## methylated amorphous SiO₂ with 2.8 × 10¹⁴ Si-CH₃/cm² and 1.4 × 10¹⁴ OH/cm² (SiOCH model), tetrakis(dimethylamido)zirconium adsorbed, 1.45 nm² supercell, gas pressure 10 Pa
transition-state theory on ωB97M-V//r²SCAN+rVV10 results
remark: not checked against measurements; one patch of a glass that a learned potential made; the slab may have a lower form
log10 of the equilibrium fractional coverage by the intact molecule at 250 °C, ignoring reactions: -6.2